Simulation summary

Within r2SCAN+rVV10//rev-vdW-DF2, the elementary step OSiO* → SiO* + O* on the Si-terminated (011) surface of PtSi (axes b < a < c) (remark: not checked against measurements; the surface itself rearranges) is found to have a ΔEr (each adsorbed species calculated separately) of 1.44 eV.
the gas-phase ion-pair formation e⁻ + Zn(iPr)2 → Zn(iPr)⁻ + iPr⁺ + e⁻ was studied in r2SCAN-D4//ωB97X-D3(BJ) (remark: not checked against measurements), where its thermochemical threshold at 0 K equals 8.97 eV.
An O atom (bonded to 4 In; 2.72 Å from the defect) at interstitial H (charge -1; as H on metal; nearest metals Zn at 1.6 Å, In at 2.0 Å, In at 2.4 Å, Zn at 2.8 Å and Ga at 3.7 Å) in amorphous In-Ga-Zn-O (In:Ga:Zn = 2:1:1) was studied in HSE06 on r2SCAN geometries (remark: such values missed their lab check; a learned potential made the glass; usually not the lowest form at this charge; includes a lasting rearrangement of the glass), where its ¹⁷O quadrupole coupling C_Q (eQV_zz/h) equals 1.72 MHz.
the aqueous oxidation of the Si-H bond of SiH-H on an edge of a ten-atom cage cut from silicon and capped with H, as on a (100) face (a cluster model of silicon) by peracetic acid (3 further explicit waters, etchant at 1 mol/L, multistep oxidation) was studied in r2SCAN-D4/SMD//B3LYP-D4 (remark: this method missed its lab check; the change with temperature is unreliable), where its base-10 logarithm of the per-bond Eyring rate in s⁻¹ at 80 °C and an etchant concentration of 1 mol L⁻¹ equals -1.3.
Within transition-state theory on optB88-vdW//r2SCAN+rVV10, the reaction O-H* + Hf(NMe2)4 → O-Hf(NMe2)3* + HNMe2 (Hf(NMe2)4 = tetrakis(dimethylamido)hafnium) at a full inhibitor layer of acetylacetone (enol) (bound by Hacac + OH* → C5H7O2* + H2O; 3.3 per nm²), less one molecule per cell, on amorphous HfO2 with 6.7 OH per nm² (1.19 nm² cell, gas at 10 Pa) (remark: not checked against measurements; a surface atom is drawn up, over an unknown barrier; an unconfirmed saddle; one patch of a glass that a learned potential made; with estimated vibrations) is found to have a log10(r_net / s⁻¹) per site at 150 °C, competing reactions neglected of -11.3, a log10(r_net / s⁻¹) per site at 250 °C, competing reactions neglected of -10.4 and a log10(r_net / s⁻¹) per site at 350 °C, competing reactions neglected of -9.8.
the interface between fcc Rh(111) and CsCl-type RuSi(110) (from bottom to top, 15:8 cell coincidence, strain no more than 1.1%, close-packed rows aligned) was studied in RPBE (remark: the same calculation in r2SCAN missed its lab check; an idealized interface), where its work of adhesion between lower Rh and upper RuSi equals 3.21 J/m2.
Within DFT (r2SCAN), a Ga atom (neighbours O at 1.81, 1.84 and 1.92 Å; H at 1.57 Å; nearest metal Zn at 2.94 Å; 1.57 Å from the defect) at an O vacancy holding one H (charge -1; as H on metal; the missing O was bonded to 2 Ga and 1 Zn; nearest metals Ga at 1.4 Å, Zn at 1.5 Å, Ga at 2.1 Å, Zn at 3.1 Å and Ga at 3.3 Å) in Ga-Zn-O in the amorphous phase (Ga:Zn at. ratio 2:1) (remark: not checked against measurements; a learned potential made the glass; metals trap two of the electrons, and in HSE06 such forms are almost never as stable as charge +1; without the cell's charged background, about 0.2 eV higher per unit of positive charge; with the core hole its sign may differ) is found to have an initial-state Ga 1s core-level binding energy shift relative to the Ga average in the defect-free film of -0.36 eV and a Ga 1s BE shift (initial state only, same atom, defective minus pristine) of -0.27 eV.
Rh on Si's site in diamond cubic Si (Fd-3m) (charge 0, spin 1/2, about C3v symmetry, nucleus: Si with 4 Si at 2.35 to 2.36 Å, 3.79 Å from the atom with the most spin, mean of 3 alike) was studied in DD-PBE0 on HSE06 geometries (remark: sensitive to the k-mesh), where its local spin population from Voronoi analysis equals 0.027 electrons.
Ba on C's site in 3C-SiC (F-43m) was studied in r2SCAN with HSE06 band edges (remark: an unsure finite-size correction), where its (3+/4+) transition level above the valence band equals 0.79 eV, its (3+/4+) transition level below the conduction band equals 1.44 eV, its (2+/3+) triple donor level above the valence band equals 1.11 eV and its (2+/3+) triple donor level below the conduction band equals 1.12 eV.
Within hybrid DFT (HSE06), Na on Si's site in alpha-Si3N4 (P31c) (on the 6c site with 4 N neighbours at a mean 1.74 Å) (remark: the host's gap may be too narrow) is found to have a (1−/0) acceptor level above the valence band of 1.16 eV, a (1−/0) acceptor level below the conduction band of 4.97 eV, a (3−/1−) transition level above the valence band of 3.25 eV and a (3−/1−) transition level below the conduction band of 2.89 eV.
Within a collision-limit estimate on ωB97M-V//PBE0-D3(BJ), the gas-phase reaction TaF4Cl → TaF3Cl + F (remark: not checked against measurements) is found to have a common logarithm of an upper bound on the high-pressure-limit rate constant in s⁻¹ at 200 °C of -44.1, a common logarithm of an upper bound on the high-pressure-limit rate constant in s⁻¹ at 300 °C of -33.3 and a common logarithm of an upper bound on the high-pressure-limit rate constant in s⁻¹ at 400 °C of -25.7.
Within rev-vdW-DF2, the elementary step AlH2Cl* + * → AlH2* + Cl* on Ir(111) (remark: the barrier may be far too high, as the path may not begin at the reactant's lowest pose) is found to have a dTS(Al-Cl), breaking bond of 3.76 Å, a rigid-slab imaginary frequency at the first-order saddle point, given as a positive number of 39 1/cm, a total net Bader charge of the adsorbed species in the TS geometry of 0.83 e and a ZPE correction to the forward barrier of -0.03 eV.
Within LC-ωPBE-D3(BJ)/SMD//B3LYP-D4 with no outer waters, the aqueous conversion of [CeF2(H2O)6]⁺ (dodecahedral, doublet) to [CeF2(H2O)5]⁺ (pentagonal bipyramidal, doublet) (balanced by liquid water) (remark: not checked against measurements) is found to have a standard-state Gibbs free energy change (25 °C) of -2.6 kJ mol⁻¹.
Within DFT (r2SCAN), the Si_Al-O_i complex in α-Al2O3 (R-3c, rhombohedral) (lowest-energy structure taken separately for each charge) (remark: not checked against measurements) is found to have a (1−/1+) transition level above the valence band of 3.03 eV, a pressure coefficient of the (+1/-1) transition level relative to the valence band maximum of -1 meV/GPa and a ∂(E_CBM − ε(+1/-1))/∂P of 50 meV/GPa.
Within r2SCAN+rVV10, the reaction OH(surface) + 1/2 Br2(g) → Br(surface) + 1/2 O2(g) + 1/2 H2(g) on hydroxylated wurtzite ZnO(0001) with 5.6 bridging OH per nm², in which 1.8 OH per nm² have been swapped for Br (in-plane supercell area: 1.08 nm2) (remark: not checked against measurements; a rebuilt layer, which a real surface needn't reach; the polar slab has an unscreened field) is found to have a mean energy change of the reaction on going from zero to this coverage of 0.58 eV.
the aqueous half-reaction [Cr(OH)3(H2O)3] + H⁺ + e⁻ ⇌ [Cr(OH)2(H2O)2] + 2 H2O was studied in ωB97M-V/SMD//B3LYP-D4 with 12 explicit outer waters (remark: the method's mean absolute error on like measurements is 0.19 V), where its standard potential E° vs. SHE equals -0.45 V.
Within DFT (r2SCAN), the Sc_Ga-V_N complex in wurtzite GaN (M_tot = 1 μ_B at q = 0, M_tot = 2 μ_B at q = -1) (remark: the spin is unsure; one charge would lose its carrier to a band; such values missed their lab check) is found to have a lattice relaxation energy in charge state 0, starting from the relaxed structure of charge state -1 of 0.58 eV, a SHR in charge state 0, from the geometry of charge state -1 of 17, an energy of the effective phonon mode at charge 0, 1D configuration coordinate for the 0/-1 transition of 28 meV, a lattice relaxation energy in charge state -1, starting from the relaxed structure of charge state 0 of 0.57 eV, a SHR in charge state -1, from the geometry of charge state 0 of 16 and an energy of the effective phonon mode at charge -1, 1D configuration coordinate for the 0/-1 transition of 29 meV.
the gas-phase dissociation FeH → Fe + H was studied in B2GP-PLYP-D3(BJ)//ωB97X-D3(BJ) (remark: not checked against measurements; spin-contaminated), where its 0 K bond dissociation energy equals 1.52 eV.
A Zn atom (neighbours O at 1.90, 1.96 and 1.99 Å; H at 1.63 Å; nearest metal Ga at 2.95 Å; 1.63 Å from the defect) at an O vacancy holding one H (charge +1; as H on metal; the missing O was bonded to 3 In and 1 Zn; nearest metals Zn at 1.8 Å, In at 2.2 Å, In at 2.3 Å, In at 2.5 Å and Zn at 3.0 Å) in a-InGaZnO4 was studied in LAK ΔSCF on r2SCAN geometries (remark: not checked against measurements; a learned potential made the glass; without the cell's charged background, about 0.2 eV higher per unit of positive charge), where its XPS chemical shift ΔEb of the Zn 2p level relative to its mean in the defect-free film equals 0.58 eV.
Within r2SCAN+rVV10//rev-vdW-DF2, the reaction MoF3* → MoF2* + F* on Mo(111) (remark: this method puts whole depositions too far uphill) is found to have a ΔEr (each adsorbed species calculated separately) of 0.08 eV.
dissociation of adsorbed SiCl3F into SiCl2F* and Cl* on Si-terminated TaSi2(10-12) was studied in rev-vdW-DF2, where its dTS(Si-Cl), breaking bond equals 2.16 Å, its rigid-slab imaginary frequency at the first-order saddle point, given as a positive number equals 92 1/cm, its total net Bader charge of the adsorbed species in the TS geometry equals -0.25 e and its ZPE correction to the forward barrier equals -0.03 eV.
Within ωB97M-V//r2SCAN+rVV10 with a CCSD(T) cluster correction, the reaction O-H* + O-InMe2* → (O)2InMe* + CH4 (later ligand exchange; following O-H* + InMe3 → O-InMe2* + CH4; the grafted In is bonded to one O of the surface) on amorphous SiO2 with 4.1 OH groups per square nanometer (1.45 nm² simulation cell) (remark: not checked against measurements; includes a rearrangement after desorption; one patch of a glass that a learned potential made) is found to have an energy needed to release the adsorbed product into the gas phase of -0.13 eV.
Vacancy-assisted Sn migration in MoSi2 (I4/mmm, tetragonal) (occupying the Si lattice site, associated with a missing Si atom) was studied in DFT (r2SCAN) (remark: not checked against measurements; activation energies built on it missed their lab check), where its migration energy in the (001) plane equals 0.84 eV, its Em (3D), upper bound equals 1.82 eV and its highest transition-state energy among the impurity hops, referenced to the ground-state impurity–vacancy complex equals 0.53 eV.
HCl adsorbed on the NiSi (010) facet terminated by nickel and silicon (b axis shortest, c axis longest) was studied in rev-vdW-DF2, where its intra-adsorbate Cl–H bond length equals 1.32 Å.
Within scalar-relativistic Hartree-Fock, an isolated pair of neutral Mo and Pd atoms (lowest electronic state found, relative to the separate atoms) (remark: not checked against measurements) is found to have an interaction energy at a separation of 2.2 Å of 1.466 eV.
Within LAK, LuNiSn4 (Cmmm, orthorhombic) (r2SCAN cell and atomic positions, with b > c > a) is found to have an areal ballistic conductance for transport normal to the (111) plane of 0.425 ×10¹⁵ S/m².
Within r2SCAN molecular dynamics, one impact of a neutral 35 eV Ar atom on bare Ru(0001) slab (incident along the normal, aimed at a point 0.1 Å from the middle of the widest gap between the top atoms, on a line that passes 1.46 Å from Ru at the top and 1.58 Å from Ru at the top, slab at 0 K) (remark: not checked against measurements; one trajectory, not a mean) is found to have a number of unhealed bond breaks in the slab of 0.00.
Within LDA on r2SCAN geometries, slip by [001] on (010) in PtGe (Pnma, orthorhombic) (interplanar spacing at the slip plane 1.86 Å, lattice parameters b < a < c) (remark: not checked against measurements) is found to have an unstable stacking fault energy γ_usf with relaxation only normal to the slip plane of 1512 mJ/m².
Within DFT (r2SCAN), a Si dangling bond (backed by three Si, a model of the Pb1 centre) with added SH near the interface of SiO2 on Si(001) (0.7 Å into the Si from interface 2) (remark: one site in one model; the site was built around H, so may be tight; a lower structure may be missing; not checked against measurements) is found to have a passivation reaction energy (negative if exothermic) exchanging atoms with orthorhombic S8 and H2 molecules (Fermi level at mid-gap of Si) of -1.37 eV and a ΔE_pass (from H2S, 1/2 H2 released, EF at Si midgap, negative if exothermic) of -1.09 eV.
Within DFT (PBEsol), H solute atom in the Σ9 (114)/[1-10] symmetric tilt GB of face-centred cubic Rh (Γ = 1/1.23 atoms/nm²) (remark: only its sign in r2SCAN was checked against measurements; the fracture surfaces are metastable) is found to have a solute-induced change in the work of separation per solute atom in the Rice-Wang model, solute staying where cleavage leaves it (negative = embrittling) of -0.64 eV.
the gas-phase reaction InH2I → InH + HI was studied in transition-state theory on PBE0-D3(BJ) (remark: not checked against measurements), where its log10 k_uni (s⁻¹) in the high-pressure limit at 200 °C equals -3.9, its log10 k_uni (s⁻¹) in the high-pressure limit at 300 °C equals -0.8 and its log10 k_uni (s⁻¹) in the high-pressure limit at 400 °C equals 1.3.
Within ωB97M-V//ωB97X-D3(BJ), gaseous MoCl5(OH) (name: pentachloro(hydroxo)molybdenum) (remark: not checked against measurements) is found to have a first vertical ionization energy of 10.84 eV and an adiabatic ionization potential with rearrangement of the cation of 8.73 eV.